We ran DFT (r2SCAN) on a neutral vacancy on the Si sublattice (V$_{Si}$) (next to 2 Pd, 6 Sc and 1 Si) in monoclinic Sc$_5$Pd$_4$Si$_6$ [C2/m] (30-atom host supercell, chemical potentials taken from the elemental phases) and found that its defect formation energy is 3.10 eV.